Calculated properties

Formula & Space group & Case & Method & Remark & γ$_{surf}$ [J/m2] & experiment \\
\hline
(10-10) IrNi$_{2}$Zn$_{3}$Zr$_{3}$ surface & P-62m, hexagonal & slab thickness = 6.1 Å & HSE06 & doubtful: it includes the strain energy of another functional's geometry & 2.09 & - \\
(100) GaIrSc surface & Pnma, orthorhombic & slab thickness = 6.3 Å & HSE06 & doubtful: it includes the strain energy of another functional's geometry & 1.60 & - \\
(001) Ni$_{5}$Pt$_{2}$ surface & C2/m, monoclinic & slab thickness = 5.7 Å & MEAM (force field) & - & 1.87 & - \\
HfZr2Zn3 & P4/mmm & (110) surface, 4.6 Å film & r2SCAN & doubtful: the cell's symmetry or starting geometry may have kept it from a lower structure & 1.91 & - \\
CaIrB & C2/m & (100) surface, 10.5 Å film & r²SCAN+SOC & doubtful: it includes the strain energy of another functional's geometry & 1.91 & - \\
potassium hexachloroniobate(IV) & P-3m1, trigonal & (0001) surface, slab thickness = 11.3 Å & PBEsol & - & 0.04 & - \\
(10-10) Ag$_{5}$Cu$_{4}$ surface & P31m, trigonal & slab thickness = 8.3 Å & PET-MAD-S 1.6 (machine-learned potential) & - & 1.21 & - \\
(001) Ti$_{3}$V surface & Cmcm, orthorhombic & slab thickness = 8.5 Å & HSE06 & doubtful: it includes the strain energy of another functional's geometry & 2.06 & - \\
InGaAlSb3 & Amm2 & (110) surface, 8.2 Å film & PBEsol & doubtful: the cells may differ in a second way, such as a distortion that only some of them made, so their differences needn't come from the stated change & 0.51 & - \\
(100) IrYZn surface & Cmcm, orthorhombic & slab thickness = 6.2 Å & r²SCAN+SOC & doubtful: it includes the strain energy of another functional's geometry & 1.50 & - \\
(10-10) Sb$_{2}$Se$_{6}$Sn$_{3}$ surface & P-31m, trigonal & slab thickness = 12.1 Å & LDA & doubtful: it includes the strain energy of another functional's geometry & 0.72 & - \\
(001) Ge$_{2}$IrLa surface & Cmcm, orthorhombic & slab thickness = 8.7 Å & GAM & doubtful: it includes the strain energy of another functional's geometry & 0.81 & - \\
(110) zirconium dioxide surface & Pca2$_{1}$, orthorhombic & slab thickness = 7.3 Å & SevenNet-0 (machine-learned potential) & - & 1.16 & ZrO2 (amorphous): mean surface energy = 0.5 J/m² (surface in air, drop solution calorimetry) \\
(100) Ir$_{2}$MgNb$_{2}$ surface & P4/mbm, tetragonal & slab thickness = 3.8 Å & PET-OMat-S (machine-learned potential) & - & 2.06 & - \\
TiNbSi4 & C2/m & (001) surface, 14.3 Å film & rVV10 & doubtful: it includes the strain energy of another functional's geometry & 1.56 & - \\
Cu7Al3 & C2/m & (100) surface, 12.8 Å film & EAM (force field) & - & 1.45 & - \\